Calculated properties

At the r²SCAN level, tetragonal Sr3Fe2O4Br2 (No. 139) (lattice fixed to that of Sr3Fe2O4Cl2) shows a computed bandgap of 0.0 eV.